Calculated properties

Formula & Space group & Case & Functional & Remark & Result \\
\hline
Co4Nb9Si & I4/mcm, No. 140 & - & DFT (PBE) & - & cell parameter a 13.17 Å; unit-cell parameter c 5.032 Å \\
CuNaF2 & P4/mmm, No. 123 & - & optB88-vdW & doubtful & DOS near EF (about ±0.2 eV) 0.271 states/eV per atom \\
ordered Ta0.25Nb0.75C & Pmm2, No. 25 & +3.6% biaxial strain in the (100) plane & r2SCAN meta-GGA & - & DOS near EF (about ±0.4 eV) 0.224 states/eV per atom \\
ZnHgCd2Se4 & Cm, No. 8 & +1% biaxial strain in the (001) plane & DFT (PBE) & doubtful: the gap is so narrow that the bands may be crossed or inverted & calculated energy gap 0.11 eV \\
Na9Ga4 & Cmcm & at 3 GPa & r2SCAN meta-GGA & - & calculated energy gap 0.00 eV \\
CeO & R3m, No. 160 & at 3 GPa & MACE-MPA-0 (machine-learned potential) & not the ground state; doubtful & V/N 19.1 Å3/atom \\
PdPtCoFe9 & Pm, No. 6 & -1.6% uniaxial strain along [001] & EAM (force field) & - & E_strained − E_unstrained 2.044 meV atom⁻¹; σ (uniaxial, tension positive) -3.419 GPa \\
hercynite (Al2FeO4) & - & -2% uniaxial strain along [110] & DFT (PBE) & - & calculated energy gap 0.00 eV \\
ordered In0.25Al0.75N & P3m1, No. 156 & - & DFT (PBEsol) & - & lowest ω_opt(Γ) (< 0 if imaginary) 93.90 cm^-1 \\
PtMoS4 & - & nanosheet & DFT (PBEsol) & - & work function φ 5.21 eV \\
SnZrSe4 & - & nanosheet & DFT (PBEsol) & - & work function φ 5.84 eV \\
YScBN3 & P3m1 & - & DFT (PBEsol) & - & calculated energy gap 0.00 eV \\